DFT results

Formula; Symmetry; Case; Functional; Result
YCu₉Si₂; I4₁/amd; rich: Si; r2SCAN meta-GGA; "surface energy of the lowest termination of the easiest face at the Si-rich limit 1.44 J/m²; work function of the lowest termination of the easiest face at the Si-rich limit 3.75 eV"
Ca₂BiScO₆; P2₁/c; -; r2SCAN meta-GGA; "density 5.56 g/cm³; energy above competing phases -25 meV/atom; cohesive energy 5.44 eV/atom"
Hf₄SiN₂H; Cmcm; -; r2SCAN meta-GGA; volume 13 Å³ per atom
TlSeS₂(110); P1; -; r2SCAN+rVV10; surface energy 0.2 J/m²
Ni₃Pt₄Ga; I4/mmm; -; DFT-LDA; volume 13 Å³ per atom
HfTa4As4; I4/m; (210) surface; r2SCAN meta-GGA; work function 4.1 eV
NdIr2Si2; P4/nmm; (001) surface; the study of adsorption in HSE06+D4 (starting from r2SCAN's structures); "adsorption energy of H by HSE06+D4 -0.94 eV; adsorption energy of CO by HSE06+D4 -2.63 eV; adsorption energy of H less that of CO by HSE06+D4 1.69 eV"
CdAl4Sb4S; R3m; -; HSE06 hybrid DFT; calculated least direct gap 1.35 eV